Calculated properties

The band of the Si-O stretch of OH bonded to Si (mixed with the bend of OH bonded to Si; motion of the slab's own bonds; the lower in wavenumber of 2 such; 2 modes per cell) at the reacting site before the step B-O-H* + Hf(NMe2)4 → B-O-Hf(NMe2)3* + HNMe2 (earlier: BCl3 binds at O-H and loses Cl as HCl, then H2O replaces the grafted group's Cl with OH, releasing HCl (twice)) on α-cristobalite SiO2(101) surface with 4.9 single silanol groups per nm² (1.6 nm² cell) was studied in r2SCAN+rVV10 (remark: such values missed their lab check in r2SCAN+rVV10), where its harmonic wavenumber of the band's lowest mode equals 940 cm-1 and its harmonic wavenumber of the band's highest mode equals 949 cm-1.